Cu(111) (clean surface), C atom (bonded to 3 H and C) of intact adsorbed MeCHO, adsorption density 1.14 nm⁻²
functional: r²SCAN ΔSCF on r²SCAN+rVV10 geometries
remark: not checked against measurements
initial-state part of the C 1s shift (relative to C bonded to 3 H and C in gaseous MeCHO, after adding the adsorbate-free surface's work function): 1.42 eV

clean 2×1-reconstructed Si(001) surface, band of the Si-Sn stretch of SnH3 bonded to Si (mixed with the motion of the slab's own bonds; one mode per cell) at the reacting site after the step SnH4(g) → SnH3* + H* (at the two atoms of one dimer (bare Si and bare Si)), lateral cell size 2.4 nm²
functional: rev-vdW-DF2
remark: not checked against measurements; the product may have lower forms; less sure, as it couples to atoms that were held
per-cell infrared absorption intensity for light polarized normal to the surface: 0.3 km/mol

substitutional Ge at a lattice site 2.0 Å below the ferromagnetic Ni(111) surface
functional: RPBE on rescaled rev-vdW-DF2 geometries
remark: the same calculation in rev-vdW-DF2 missed its lab check on pure metals
E_sub (Ge from Ge(s), Ni to FM Ni(s)): -0.74 eV
segregation energy relative to the equivalent site 4.0 Å below the surface (negative if this site is favored): -0.01 eV

W grown pseudomorphically on Os(0001), film thickness of 3 monolayers
functional: r²SCAN+rVV10
work function: 5.43 eV
shortest interfacial bond length to substrate Os: 2.73 angstrom
net Bader charge per atom of the first layer: 0.31 e
absolute Hirshfeld spin moment per atom of the top layer: 0.00 Bohr magnetons
d-band center of the top layer relative to the Fermi level: 0.13 eV

second transition state in the aqueous cleavage of the Si-O bond of Si(OSi(OH)3)2(OH)-OSi(OH)3 (a cluster model of SiO2) by acid hydrolysis with H3O⁺, 3 further explicit waters, etchant at 1 mol/L, associative path; at this point: H transfer
functional: B3LYP-D4/C-PCM
Si–O distance to the leaving group: 1.861 angstrom
magnitude of the imaginary wavenumber: 555 cm-1

rutile TiO2 codoped with 1 Be_Ti and 2 Ta_Ti per 16 f.u., lowest-energy configuration in the search, zero-stress geometry, symmetry Cm, a ≤ b along the parent rutile axes
functional: LDA
remark: the same calculation in r2SCAN+rVV10 missed its lab check; the rutile cell is partly reconstructed; the rutile cell can't hold a distortion that may lower it; the cell is polar, so this may be a frozen ferroelectric's response; undoped rutile TiO2 comes out much too soft
soft phonon frequency for polarization along a: 70 cm-1
polar soft-mode frequency ω_SM along b: 78 cm-1
c-axis soft-mode frequency: 80 cm-1
fraction of the a-axis ionic permittivity due to the soft mode: 0.16
ratio of the soft-mode dielectric strength to the ionic permittivity along b: 0.12
relative contribution of the soft mode to the lattice dielectric constant along c: 0.31

gas-phase dissociative electron attachment e⁻ + FeCp(CO)2 → FeCp(CO)⁻ + CO
functional: B2GP-PLYP-D3(BJ)//ωB97X-D3(BJ)
remark: not checked against measurements; spin-contaminated
thermodynamic threshold energy at 0 K: 1.35 eV

an isolated pair of neutral N and W atoms, lowest electronic state found, classical scattering by the repulsive part of the potential, by centre-of-mass energy
functional: scalar-relativistic CCSD(T)
remark: not checked against measurements
transport cross-section σ_tr at E = 100 eV: 2.63 Å²

CHNH on the mixed silicon/titanium-terminated Ti5Si3 (0001) surface
functional: RPBE//rev-vdW-DF2
remark: the same calculation in rev-vdW-DF2 missed its lab check; its magnetic state may differ from rev-vdW-DF2's; the program warned about an electronic state
formation energy E_f with respect to gaseous CH4, NH3 and H2: 0.42 eV

gas-phase dissociative electron attachment e⁻ + ZnEt(NHtBu) → ZnEt⁻ + NHtBu
functional: B2GP-PLYP-D3(BJ)//ωB97X-D3(BJ)
remark: not checked against measurements
thermodynamic threshold energy at 0 K: 2.61 eV

4H-SiC(0001), with one H on each top Si atom, after replacing 6.1 H per nm² by F, lateral cell area of 0.98 nm²
functional: r²SCAN+rVV10
remark: on the hexagonally stacked one of this polytype's two terraces
mean Bader charge before modification of surface Si bonded to 1 F of the added atoms: 2.87 e
Q_Bader (mean, after modification) of surface Si bonded to 1 added F: 3.05 e
mean Si–C back-bond length before modification, for back bonds that stay intact, surface Si bonded to 1 of the added F: 1.879 angstrom
post-modification average Si–C back-bond distance (unbroken bonds) at surface Si sites with 1 added F: 1.868 angstrom

isolated Ru adatom on Ru(0001) with 0.25 ML of Ni substituted into the surface layer
functional: r²SCAN+rVV10
remark: the added element's arrangement is assumed
minimum adatom–Ru distance in the ground-state adsorption geometry: 2.34 angstrom
perpendicular height over the clean surface's highest atom, in the most favorable site: 1.63 angstrom
Bader charge at the most stable site: -0.06 e
Hirshfeld spin moment (absolute value) of the adsorbed atom at its global-minimum adsorption site: 0.00 Bohr magnetons

Mo(CH2CHCHCH)(ads) → Mo(ads) + CH2CHCHCH(ads) on Mo(110)
functional: harmonic transition-state theory on optB88-vdW//rev-vdW-DF2
remark: the same calculation in rev-vdW-DF2 missed its lab check on barriers
log10(k_1/s⁻¹), forward step, T = 200 °C: 6.2
log10(k_1/s⁻¹), forward step, T = 300 °C: 7.3
log10(k_1/s⁻¹), forward step, T = 400 °C: 8.1
log10 of the reverse rate constant in s⁻¹ at 300 °C, per site at unit coverages: 6.7

amorphous InGaZnO4 bearing 6.9 OH groups per square nanometer, surface Zn atom (bonded to 3 O, and to N of the adsorbate; 1.0 Å below the adsorbate-free surface's top heavy atom) beside intact adsorbed SiMe2(NMe2)2, adsorption density 0.86 nm⁻²
functional: HSE06 ΔSCF on r²SCAN+rVV10 geometries
remark: its lab check passed, but had no case like this; one small patch, and a learned potential made the glass; the surface is metastable, as it has a lower form; its calibration, in a metal, may not carry over; a bond of the surface opens
binding energy E_b of the zinc 2p3/2 level with respect to the vacuum level of the surface without adsorbates (calibrated to one measured line): 1025.93 eV

neutral H loss channel in DEA to gaseous HCOCl leaving ClCO⁻ as a loosely bound complex
functional: r²SCAN-D4//ωB97X-D3(BJ)
remark: not checked against measurements
thermodynamic threshold energy at 0 K: 0.74 eV

hydroxyl-covered (0001) facet of hexagonal-phase La2O3 (10.0 OH/nm²), band of the bend of OH bonded to three La (mixed with the skeletal bend at OH bonded to three La; antisymmetric La-O stretch of OH bonded to three La; the 6th highest in wavenumber of 6 such; 10 modes per cell), lateral cell size 1.2 nm²
functional: PBEsol
remark: not checked against measurements; one of several forms of this termination; less sure, as it couples to atoms that were held
per-cell infrared absorption intensity for light polarized normal to the surface: 42 km/mol

rupture of the Sn–O linkage of Sn(OH)3–OSi(OH)3 (a molecular model of tin silicate) on reaction with HF in water, microsolvated by 3 extra waters, 1 mol/L etchant, metal binds the entering ligand first
functional: PBE0-D3(BJ)/SMD//B3LYP-D4
remark: this method missed its lab check; includes the metal's uptake of water; the metal may hold too few waters; forms with a further bridge, which can be much lower, were left out
Gibbs energy change ΔG for forming the prereaction complex from the separated reactants at 25 °C: -37.8 kJ/mol
relative Gibbs free energy of TS1 (Sn-F bond forming and 2 H transfers, 25 °C, separated reactants set to zero): 5.8 kJ/mol
free energy at 25 °C of the intermediate with the bond unbroken and a new non-aqua ligand on the metal centre, relative to the isolated reactants: -31.7 kJ/mol
ΔG of TS2 vs. separated reactants (Sn–O cleavage, 25 °C): -15.9 kJ/mol
product-complex free energy at 25 °C, referenced to the free reactants: -42.0 kJ/mol

H adatom on a freestanding 1T-phase PtS2 monolayer
functional: HSE06
remark: a hybrid suits the metal reservoir poorly; not checked against measurements
zero-charge defect formation energy, H2 gas reservoir: 0.77 eV

splitting of an adsorbed H2 molecule into 2 H adatoms on H-precovered Rh(211), initial H coverage 15.0 nm⁻², simulation cell of 1.07 nm² in the surface plane
functional: harmonic transition-state theory on RPBE//rev-vdW-DF2
remark: getting through the layer probably has a higher barrier
log10 of the reverse rate constant in s⁻¹ at 300 °C, per site at unit coverages: 8.7
common logarithm of the reaction probability per surface collision from the gas phase at 300 °C, layer blocking not included: -3.1

N dangling bond (backed by two Si and one Ga) near the interface of Si3N4 on the polar faces of GaN, 1.1 Å into the amorphous Si3N4 from interface 1, the Ga face, (0001), of GaN against Si3N4, total charge 0, reaction: N• + H2 → N-H + H
functional: HISS
remark: one path at one site in one model; the released atom ends up bonded, not free; an end point may not be fully relaxed; more than one step, with one saddle converged; the path dips below its end; the products have a lower arrangement; not checked against measurements
activation energy of the reverse reaction: 1.24 eV

gas-phase reaction Ru(CO)4(CNMe) → Ru(CO)3(CNMe) + CO, CNMe: methyl isocyanide
functional: PBE0-D3(BJ)
remark: this method missed its lab check
enthalpy of bond dissociation at 298 K: 141.2 kJ/mol
ΔS of reaction at T = 298 K and p = 1 bar: 163 J/(mol K)

amorphous Ga2O3, Ga atom (bonded to 4 O at 1.86 to 1.91 Å), pristine structure from quench run 2
functional: HSE06 on r²SCAN geometries
remark: such values missed their lab check; a learned potential made the glass
nuclear quadrupole coupling constant C_Q of ⁷¹Ga: 8.3 MHz

polar orthorhombic (Pca21) HfO2 with Sr on 3.12% of the cation sites and compensating vacancies on 1.56% of the O sites, (111)-oriented film at -3% biaxial strain, single Hf31SrO63 special quasirandom structure
functional: r²SCAN+rVV10
mean Bader charge on Sr atoms: 1.58 e
mean Bader charge on Hf atoms: 2.72 e
mean Bader charge on O atoms: -1.36 e

H interstitial in 5:1:3 (In:Ga:Zn) amorphous In-Ga-Zn oxide, Δμ = 0 relative to ½H2, E_F = CBM, sample 3 with 168 atoms
functional: HSE06
remark: a learned potential made the glass; not checked against measurements; the trap may ionise in a larger cell; includes a lasting rearrangement of the glass
formation energy of a hydroxyl with two nearby trapped electrons at the most stable site in charge state -1: 0.73 eV

gaseous AlMe2Ph⁻, doublet, anion of: dimethyl(phenyl)aluminium
functional: ωB97X-D3(BJ)
energy of zero-point vibrations: 4.369 eV

free pair of neutral gallium and antimony atoms, spin-polarized (unrestricted), lowest state found
functional: scalar-relativistic ωB97M-V
remark: unlike r2SCAN's
excess of α over β electrons at an interatomic distance of 0.4 Å: 2

CH3CHCH2 adsorbed on the silicon-terminated (021) face of the C49 polymorph of TiSi2 (a axis shortest, b axis longest)
functional: rev-vdW-DF2
remark: this method missed its lab check
ΔE_ads (negative for stable adsorption): -1.12 eV
formation energy with CH4(g) and H2(g) as reference states: 1.71 eV

an O vacancy with added 2 H near the interface of amorphous HfO2 on amorphous In2O3, 6.5 Å into the amorphous In2O3 from interface 1
functional: HISS
remark: one site in one model; one charge is only metastable; the glass itself may hold the carrier; the passivant doesn't stay bonded at the defect; a nearby site is lower; a lower state of another sort isn't counted; includes a wider rearrangement of the stack; an unsure charge correction; the same calculation in HSE06 missed its lab check
thermodynamic charge-state transition energy (+4/+2) measured from the valence band top of amorphous In2O3: 3.68 eV

Ti(SH)3⁺ + SH⁻ channel in the electron-impact ion-pair dissociation of gas-phase Ti(SH)4
functional: B2GP-PLYP-D3(BJ)//ωB97X-D3(BJ)
remark: not checked against measurements
thermodynamic threshold energy at 0 K: 8.62 eV

amorphous Al2O3 with 7.2 OH per nm², MoCl5 adsorbed on a full inhibitor layer of ethanol (bound by EtOH + OH* → C2H5O* + H2O; 5.4 per nm²), less one molecule per cell,, 1.11 nm² cell, gas at 10 Pa
functional: transition-state theory on optB88-vdW//r²SCAN+rVV10
remark: not checked against measurements; one patch of a glass that a learned potential made; the slab has a lower form; with estimated vibrations
log10(equilibrium coverage) of the molecularly adsorbed species at 400 °C, as a fraction of sites and with reactions neglected: -7.9

ordered Ga0.125Al0.875N (Cm, monoclinic), phosphorus substitutional on nitrogen, ordered alloy, lattice site 2a, coordination shell Al ×3, Ga ×1 at avg. 1.91 Å, μ_i = μ_i(pure element)
functional: rev-vdW-DF2 with HSE06 band edges
remark: not checked against measurements
energy of defect formation with the Fermi level at the gap centre: 4.25 eV
most stable charge state with the Fermi level at midgap: 0.00 e

gaseous ZnCp2⁺, doublet, cation of: bis(cyclopentadienyl)zinc
functional: ωB97X-D3(BJ)
energy of zero-point vibrations: 4.545 eV